{"formula": "monoclinic Ge₂Sb₄STe₇", "sg": "Pm", "xc": "HSE06 hybrid DFT", "theoretical largest gap near E_F [eV]": 0.510, "theoretical highest occupied to lowest unoccupied eigenvalue gap [eV]": 0.510}
{"formula": "(001) orthorhombic ZrSc₂N₃ surface", "sg": "Immm", "case": "19.1 Å thick film", "xc": "HSE12s", "theoretical bandgap energy [eV]": 0.00}
{"formula": "orthorhombic In₄IrBa", "sg": "Pmma", "xc": "HSE06 hybrid DFT", "theoretical bandgap energy [eV]": 0.00}
{"formula": "Ti4GaC2Se", "sg": "P-6m2", "case": "(11-20) surface, 7.8 Å film", "xc": "rMS-RPBEl", "electron work function [eV]": 3.25}
{"formula": "monoclinic VHf₂S₄Te₂", "sg": "C2/m", "xc": "rVV10", "average spacing between neighboring layers [Å]": 6.592}
{"formula": "Al₂GaPdLa", "case": "(100)-oriented slab, ~9 Å slab cut parallel to the {100} planes of the tetragonal parent structure", "xc": "HSE06 hybrid DFT", "mean density of states in a window of roughly ±0.2 eV centred on E_F [states/eV per atom]": 0.529}
{"formula": "monoclinic ZnCd₃SSe₃", "sg": "Pm", "xc": "HSE06 hybrid DFT", "theoretical largest gap near E_F [eV]": 1.611, "theoretical highest occupied to lowest unoccupied eigenvalue gap [eV]": 1.611}
{"formula": "ZrOTe", "sg": "P4/nmm", "case": "I substituting for Te, 1 in 8", "xc": "PET-OMat-S (machine-learned potential)", "remark": "doubtful: it includes the strain energy of another functional's geometry", "energy of substitution [eV]": -0.26}
{"formula": "tetragonal AlCuTeS", "sg": "P4̄", "xc": "DFT (PBEsol)", "electron band mass [m_e]": 0.15}
{"formula": "PtCsF₆", "case": "(112̄0)-oriented slab, about 8 Å thick, orientation given in the ordered crystal's axes, with bromine in place of the outermost fluorine", "xc": "DFT (PBEsol)", "electron work function [eV]": 6.19}
{"formula": "(010) monoclinic Zn₃Se₂Te surface", "sg": "Cc", "case": "18.4 Å thick film", "xc": "DFT-LDA", "CBM depth below vacuum [eV]": 4.23}
{"formula": "NaTl2CrCl6", "sg": "P-3m1", "xc": "r2SCAN meta-GGA", "magnetic moment [μ_B/atom]": 0.30}
{"formula": "cubic In₃AlZn₄Rh₄Ir₄", "sg": "P4̄3m", "xc": "DFT (PBEsol)", "G_H [GPa]": 85.77, "E_Hill [GPa]": 226.2, "C11 [GPa]": 288.4, "C12 [GPa]": 167.3, "C44 [GPa]": 108.3, "highest zone-center phonon frequency of the computed cell [cm-1]": 270.3}
{"formula": "cubic PdK₂H₆", "sg": "Fm3̄m", "xc": "DFT (PBEsol)", "theoretical bandgap energy [eV]": 3.30}
{"formula": "monoclinic Al₁₂Mo₃Ti", "sg": "Cm", "xc": "optB88-vdW", "remark": "doubtful: the average over energy may be far from the value at the Fermi level itself, and can even change the other way", "mean density of states in a window of roughly ±0.4 eV centred on E_F [states/eV per atom]": 0.389}
{"formula": "trigonal Sn₂GeSi", "sg": "P3̄m1", "xc": "MACE-MPA-0 (machine-learned potential)", "remark": "without LO-TO splitting", "highest optical phonon frequency at Γ [cm-1]": 302}